| Compound | Space group | System | Theory | Lowest direct r2SCAN+G0W0 bandgap [eV] | G₀W₀/r²SCAN gap difference Eg(direct) − Eg(fundamental) [eV] | experiment |
|---|---|---|---|---|---|---|
| Y3Mg2AlSi2O12 | I41/acd | start: r²SCAN | G0W0@r²SCAN | 6.87 | 0.05 | - |
| lanthanum tantalate (LaTaO4) | C2/c | - | G0W0@r²SCAN | 6.40 | 0.16 | - |
| In2GaAs3 | Imm2 | start: r²SCAN | G0W0@r²SCAN | 0.49 | 0.00 | - |
| stannous tungstate (SnWO4) | P213 | start: r²SCAN | G0W0@r²SCAN | 5.76 | 0.00 | optical gap = 2.91 eV (β, powder, microcubes) |
| Ba6In2O8(O2) | I4/m | start: r²SCAN | G0W0@r²SCAN | 4.72 | 0.08 | - |
| wolframite-type ScTaO4 | P2/c | - | G0W0@r²SCAN | 6.35 | 0.00 | - |
| RbSnP | P63mc | start: r²SCAN | G0W0@r²SCAN | 1.43 | 0.00 | - |
| Ba2RhNbO6 | Fm-3m | start: r²SCAN | G0W0@r²SCAN | 2.65 | 0.00 | - |
| MgB12H12 | R-3 | start: r²SCAN | G0W0@r²SCAN | 7.56 | 0.00 | - |
| TlHfO(AsO4) | Pna21 | start: r²SCAN | G0W0@r²SCAN | 6.09 | 0.00 | - |
| MgPdBr6 | P-31c | start: r²SCAN | G0W0@r²SCAN | 2.65 | 0.05 | - |
| CsAs2S3 | Imm2 | start: r²SCAN | G0W0@r²SCAN | 3.46 | 0.17 | - |